Calculated properties

ωB97X-D3(BJ) predicts that the bimolecular gas-phase abstraction step GeH3 + ScCl3 → GeH3Cl + ScCl2 has a Sc–Cl interatomic distance for the bond that reacts in the first reactant of 2.27 Å, a MBO(Sc–Cl) for the reacting bond in the first reactant of 1.09 and a Hirshfeld charge q_Sc in reactant 1 of 0.70 e.